First-principles data

Crystal & Space group & System & Functional & Remark & Result \\
\hline
the gas-phase reaction SiF3(NiPr2) → SiF3 + NiPr2 & - & - & a collision-limit estimate on ωB97M(2)//PBE0-D3(BJ) & not checked against measurements & log10 of an upper bound on the high-pressure rate constant in s⁻¹ (200 °C) -28.8; log10 of an upper bound on the high-pressure rate constant in s⁻¹ (300 °C) -20.3; log10 of an upper bound on the high-pressure rate constant in s⁻¹ (400 °C) -14.3 \\
H/NiAl(110) (Al–Ni-terminated surface) & - & 7 H* per cell, areal density 10.0 nm⁻², weakest-binding H at its minimum-energy site, other H* staying adsorbed & rev-vdW-DF2 & - & largest displacement of a host atom (in the cell, from all its H atoms together) 0.41 Å; strain energy of the host lattice (in the cell, from all its H atoms together) 0.82 eV \\
heavily doped InGaZnO4 (R3m) in which 1.4×10²¹ silicon atoms per cm³ replace 11.1% of the indium atoms & - & crystalline, Ga and Zn in distinct layers, ordered neutral dopants, lattice constants fixed at pristine r2SCAN values, SOC neglected & TASK on r2SCAN geometries & not checked against measurements & band velocity relative to the undoped band's (corrected for the array's band folding, at the Fermi surface) 0.98; spectral weight kept by the unfolded band (at the Fermi surface) 95 %; share of the band on Si (at the Fermi surface) 1.0 %; share of the band on the replaced atom before doping (at the Fermi surface) 2.8 % \\
low-density amorphous InGaZnO4 (5.24 g/cm³) & - & O atom (bonded to 1 In and 3 Zn; 2.84 Å from the defect) at an O vacancy holding two H (charge +2; as one H on metal and a hydroxyl; the missing O was bonded to 1 In, 1 Ga and 1 Zn; nearest metals Ga at 1.6 Å, Zn at 2.0 Å, Zn at 3.0 Å, In at 3.0 Å and In at 3.6 Å) & r²SCAN & not checked against measurements; a learned potential made the glass; without the cell's charged background, about 0.2 eV higher per unit of positive charge; with the core hole its sign may differ & initial-state O 1s binding-energy shift (relative to its element's mean in the defect-free film) 0.54 eV; initial-state O 1s binding-energy shift (relative to the same atom without the defect) 0.28 eV \\
AlN & P63mc & wurtzite structure, in compression along [2-1-10], other stresses relaxed & r²SCAN & - & volume change (at 12% compressive strain) -7.7 %; volume change (at 14% compressive strain) -9.1 % \\
β-Si3N4(0001) surface terminated with 6.0 NH2 and 6.0 NH per nm² & - & band of the skeletal bend at Mo bonded to five C and N (mixed with the skeletal bend at C bonded to Mo and O; 2 modes per cell) at the reacting site after the step Mo(CO)6 → Mo(CO)5* + CO, cell area 1.5 nm² & rev-vdW-DF2 & such values missed their lab check in r2SCAN+rVV10; the product may have lower forms & harmonic wavenumber (intensity-weighted mean) 626 cm-1 \\
a-HfO2 with a surface OH coverage of 6.7 per nm² & - & reaction [C6H6N]* + HfI4 → I* + [C6H6N]HfI3 at a full inhibitor layer of aniline (bound by aniline + OH* → C6H6N* + H2O; 4.2 per nm²), less one molecule per cell,, 1.19 nm² supercell & HSE06-D3(BJ)//r2SCAN+rVV10 & not checked against measurements; one patch of a glass that a learned potential made & reaction energy (from the separated reactants to the separated products) 0.04 eV \\
gas-phase reaction Si(CH3)3(OCH3) + SiH(OSiH3)3 → SiH(CH3)3 + Si(OCH3)(OSiH3)3 & - & second reactant: a molecular model of a hydride; surface modeled: silica & PW6B95-D3(BJ)//ωB97X-D3(BJ) & not checked against measurements & reaction enthalpy at 298 K -12.7 kJ/mol \\
a-SiO2 with a surface OH coverage of 4.1 per nm² & - & bis(cyclopentadienyl)dihydridomolybdenum adsorbed on a full inhibitor layer of (dimethylamino)trimethylsilane (bound by SiMe3(NMe2) + H* → SiC3H9* + C2H7N; 2.8 per nm²), less one molecule per cell,, 1.45 nm² supercell & transition-state theory on HSE06-D3(BJ)//r2SCAN+rVV10 & not checked against measurements; one patch of a glass that a learned potential made; the slab has a lower form; with estimated vibrations & Arrhenius activation energy of molecular desorption (250 °C) 0.69 eV; log10 of the rate constant of molecular desorption in s⁻¹ (150 °C) 8.8; log10 of the rate constant of molecular desorption in s⁻¹ (250 °C) 10.4; log10 of the rate constant of molecular desorption in s⁻¹ (350 °C) 11.4 \\
wurtzite GaN & P63mc & Ge on Ga's site next to interstitial H, net spin 1 μB at charge +1 and 0 μB at charge 0, in a metastable form at charge +1 & HISS & one charge is never the lowest (negative U); the pair isn't bound at some charges; such barriers missed their lab check, and real ones can be far lower & classical capture barrier from the configuration-coordinate curves (electron capture at charge +1) 0.21 eV; Marcus capture barrier (electron capture at charge +1) 0.23 eV; classical capture barrier from the configuration-coordinate curves (hole capture at charge 0) 0.09 eV; Marcus capture barrier (hole capture at charge 0) 0.03 eV \\
isolated system of one neutral sulfur atom and one neutral rubidium atom & - & lowest-energy state found, zero impact parameter, as a function of c.m. collision energy & scalar-relativistic Hartree-Fock & not checked against measurements & distance of closest approach (at 1000 eV) 0.528 Å; distance of closest approach (at 3000 eV) 0.351 Å \\
HF on hydroxylated α-Al2O3(0001) (5.1 terminal OH, 5.1 bridging OH per nm²) & - & undissociated, 0.73 molecules/nm² & r2SCAN+rVV10 & at best metastable, as a reacted form is lower in r2SCAN+rVV10 & net Bader charge on the adsorbate -0.06 e; vacuum level shift on adsorption -0.05 eV \\
zincblende AlAs & - & Mo-for-Al substitution, defect conc. 1E20/cm3, q = +1, 2 unpaired e⁻, excl. free-carrier scattering & r2SCAN + T-matrix and Boltzmann transport & this method missed its lab check on dopants that give free carriers; leaves out scattering by the defect's spin or reorientation & mean phonon-defect scattering rate from the mass change alone (0.5 THz) 0.014 ns⁻¹; mean phonon-defect scattering rate from the mass change alone (1 THz) 0.28 ns⁻¹; mean phonon-defect scattering rate from the mass change alone (1.5 THz) 2.4 ns⁻¹; mean phonon-defect scattering rate from the mass change alone (2 THz) 19 ns⁻¹; mean phonon-defect scattering rate from the mass change alone (3 THz) 39 ns⁻¹; mean phonon-defect scattering rate from the mass change alone (4 THz) 23 ns⁻¹ \\
ordered In0.125Al0.875N & Cm & Mo-for-In substitution, ordered alloy, μ(Mo) = -1.07 eV, μ(In) = 0 eV, with μ = 0 for each pure element & r2SCAN with HSE06 band edges & an unsure finite-size correction; not checked against measurements & formation energy with Fermi level at valence band top (charge +3) -3.80 eV \\
gaseous Y(nacnac)3 & - & nacnac: N,N'-dimethyl-2,4-pentanediiminato & PBE0-D3(BJ) & - & dipole moment 0.24 D; HOMO energy -4.97 eV; theoretical HOMO-LUMO gap 4.36 eV; zero-point energy 1521.7 kJ/mol; standard entropy at 298 K 879 J/(mol K); harmonic wavenumber of the strongest infrared band 1619 cm-1 \\
amorphous indium gallium zinc oxide with an atomic ratio of In:Ga:Zn = 10:1:1 & - & O atom (bonded to 4 In; 3.29 Å from the defect) at an O vacancy (charge 0; the missing O was bonded to 3 In; nearest metals In at 1.5 Å, In at 1.9 Å, In at 2.6 Å, In at 3.0 Å and In at 3.5 Å) & r²SCAN & such values missed their lab check; a learned potential made the glass & quadrupole coupling C_Q of ¹⁷O -1.85 MHz; field-gradient asymmetry η 0.79 \\
gas-phase ligand-exchange reaction TiBr4 + SiCl4 → TiBr3Cl + SiBrCl3 & - & - & transition-state theory with Eckart tunneling on ωB97M-V//ωB97X-D3(BJ) & not checked against measurements & log10 of the reaction probability per collision (100 °C, high-pressure limit) -23.2; log10 of the reaction probability per collision (200 °C, high-pressure limit) -19.4; log10 of the reaction probability per collision (300 °C, high-pressure limit) -16.8; log10 of the reaction probability per collision (400 °C, high-pressure limit) -15.1 \\
(110) SrTiO3/SrHfO3 perovskite SL & - & alternating layers 1 and 1 cation planes thick, mechanically free & PBEsol & not checked against measurements & energy relative to 0.5 perovskite SrTiO3 + 0.5 perovskite SrHfO3 83.3 meV per formula unit \\
bare TiN(100) slab & - & reaction Hf(MeCp)2Me(OMe) → Hf(MeCp)2Me* + OMe* (Hf(MeCp)2Me(OMe) = methoxo(methyl)bis(methylcyclopentadienyl)hafnium), 1.16 nm² supercell & RPBE//r2SCAN+rVV10 & not checked against measurements & reaction energy (from the separated reactants to the adsorbed products, with the surface annealed) 1.74 eV \\
GeTe & R3m & decohesion between adjacent (11-20) planes, polar rhombohedral structure, cut between atomic planes 2.09 Å apart, with Ge and Te outermost on both sides & r²SCAN & - & traction (at a rigid opening of 0.15 Å) 3.83 GPa; traction (at a rigid opening of 0.3 Å) 6.08 GPa; traction (at a rigid opening of 0.45 Å) 7.21 GPa; traction (at a rigid opening of 0.6 Å) 7.48 GPa; traction (at a rigid opening of 0.8 Å) 7.03 GPa; traction (at a rigid opening of 1.05 Å) 5.86 GPa \\
gaseous CH2CHC(CH2)2 & - & - & ωB97M-V//ωB97X-D3(BJ) & not checked against measurements & adiabatic electron affinity 0.66 eV \\
As_Ru defect 4.6 Å below the Ru(10-10) surface & - & - & rev-vdW-DF2 & this method missed its lab check on pure metals & substitution energy (As taken from gaseous AsH3 minus 3/2 H2, Ru returned to solid Ru) 0.09 eV \\
Li/In co-substituted wurtzite ZnO with cation-site fractions of 4.17% Li and 4.17% In & - & zero stress, single Zn44Li2In2O48 SQS, monodomain state & r²SCAN & not checked against measurements & elastic constant C11 198 GPa; elastic constant C12 120 GPa; elastic constant C13 106 GPa; elastic constant C33 202 GPa; elastic constant C44 37 GPa \\
amorphous indium gallium zinc oxide with an atomic ratio of In:Ga:Zn = 1:3:6 & - & O atom (bonded to 2 Ga and 2 Zn; 3.70 Å from the defect) at interstitial H (charge -1; as a hydroxyl; nearest metals Zn at 2.4 Å, Ga at 2.4 Å, Zn at 2.6 Å, Ga at 2.9 Å and Zn at 3.2 Å) & r²SCAN & not checked against measurements; a learned potential made the glass; it may ionize in a larger cell; metals trap two of the electrons, and in HSE06 such forms are almost never as stable as charge +1; without the cell's charged background, about 0.2 eV higher per unit of positive charge; with the core hole its sign may differ & initial-state O 1s binding-energy shift (relative to its element's mean in the defect-free film) 0.10 eV; initial-state O 1s binding-energy shift (relative to the same atom without the defect) -0.42 eV \\
gaseous ReI5 & - & name: rhenium pentaiodide & PBE0-D3(BJ)//ωB97X-D3(BJ) & not checked against measurements; includes a large, rough spin-orbit shift & vertical ionization energy 8.04 eV \\
SiCl(CH3)3 adsorbed on Ni(111) & - & - & detailed balance with unit sticking on optB88-vdW//rev-vdW-DF2 & the same calculation in rev-vdW-DF2 missed its lab check on binding energies & log10 of the desorption rate constant in s⁻¹ (200 °C) 9.2; log10 of the desorption rate constant in s⁻¹ (300 °C) 10.3; log10 of the desorption rate constant in s⁻¹ (400 °C) 11.0 \\
AuBiPb2S3Te2 & Pmmn & r²SCAN geometry, a < c < b setting & r2SCAN + SOC & without dispersion, so weakly bound layers or chains may lie too far apart & ballistic conductance per area (across the (111) plane) 0.103 ×10¹⁵ S/m² \\
Pca2₁ ZrO2 with 6.25% Sc on cation sites, compensated by vacancies on 1.56% of O sites & - & ε = +1% (biaxial), (111) film, Zr30Sc2O63 SQS supercell, uniform P reversal, spacer and polar layers trading places & LDA & the same calculation in r2SCAN+rVV10 missed its lab check; real films switch at far lower fields & intrinsic coercive field from the path's steepest slope (forward) 6.9 MV/cm; intrinsic coercive field from the path's steepest slope (backward) 6.0 MV/cm \\
gaseous ScEtCl2 & - & name: dichloro(ethyl)scandium & ωB97X-D3(BJ) & - & Hirshfeld charge on the Sc atom 0.62 e; Hirshfeld charge on the ethyl ligand -0.07 e; Hirshfeld charge on each Cl atom -0.28 e \\
CW2 & P-31m & interstitial Ag & PBEsol on r2SCAN geometries & not checked against measurements & solution energy (against bulk Ag) 5.95 eV \\
amorphous Ga-Zn oxide (Ga:Zn = 1:5) & - & Zn atom (bonded to 4 O at 1.94 to 2.08 Å), defect-free, quenched sample 1 & HSE06 on r2SCAN geometries & such values missed their lab check; a learned potential made the glass & quadrupole coupling C_Q of ⁶⁷Zn 13.0 MHz \\
the gas-phase insertion Pt(CH3)2(cod) + SiF2 → Pt(SiF2CH3)(CH3)(cod) & - & cod: 1,5-cyclooctadiene & transition-state theory with Eckart tunneling on ωB97M-V//ωB97X-D3(BJ) & this method missed its lab check on rates; overstated, as the saddle lies below the reactants; may be far slower at low pressure & log10 of the reaction probability per collision (100 °C, high-pressure limit) -3.0; log10 of the reaction probability per collision (200 °C, high-pressure limit) -3.7; log10 of the reaction probability per collision (300 °C, high-pressure limit) -4.1; log10 of the reaction probability per collision (400 °C, high-pressure limit) -4.4 \\